First-principles data

Formula  Symmetry  Case  Functional  Remark  Result
rhombohedral Y$_{8}$As$_{3}$Te$_{4}$S  #166  -  PET-OMat-S (machine-learned potential)  -  bulk modulus K 67 GPa
monoclinic ordered Sr$_{0.5}$Ca$_{0.5}$O$_{2}$  #12  -  r²SCAN+D4  doubtful: it relaxed to a cell whose proportions differ from the given one's by over 8%  electron effective mass 0.74 m₀
L12 AgCu$_{3}$  -  neutral point defect v$_{Ag}$, supercell size: 32 atoms  DFT (PBEsol)  -  R(589 nm) 66.66 %; RI at 589 nm 1.245; k at 589 nm 3.146; RI at 193 nm 1.074; k at 193 nm 1.387
tetragonal MoIr$_{2}$Co  #139  (100)-oriented surface, 7.6 Å thick film  hybrid DFT (HSE06)  -  magnetic moment per atom 0.62 μ_B/atom
trigonal BaCa$_{2}$P$_{2}$  #164  neutral point defect v$_{Ca}$, supercell size: 45 atoms  GW (G₀W₀@r²SCAN)  -  calculated largest energy gap near the Fermi level 1.487 eV
trigonal CaScPt$_{2}$Ga$_{2}$  #164  (11$\bar{2}$0)-oriented surface, 6.6 Å thick film  hybrid DFT (HSE06)  -  work function Φ 3.62 eV
hexagonal CoAl$_{6}$Ge$_{2}$  #189  (10$\bar{1}$0)-oriented surface, 23.0 Å thick film  hybrid DFT (HSE06)  -  work function Φ 3.91 eV
monoclinic AcCN$_{2}$F  #11  (010)-oriented surface, 8.2 Å thick film  HISS  doubtful: it includes the strain energy of another functional's geometry  γ$_{surf}$ 0.69 J/m²
cubic Fr$_{2}$TlRhF$_{6}$  #225  -  DFT (r2SCAN)  -  electron effective mass 1.05 m₀
CaY3  -  (0001) film, about 11 Å thick ({0001} on the underlying hexagonal axes), with Mg for the outermost Ca  DFT (PBEsol)  -  ⟨d$_{NN}$⟩ 3.369 Å; thickness between the outermost atoms 8.409 Å; nearest-neighbour separation between a substitutional atom and the host film 3.290 Å
triclinic AuCoF$_{6}$  #2  -  r²SCAN+rVV10  -  mean atomic volume 13.0 Å³/atom
hexagonal Ni$_{3}$GeSi  #187  -  mBEEF  -  average DOS within approximately ±0.2 eV of the Fermi level 0.424 states/eV per atom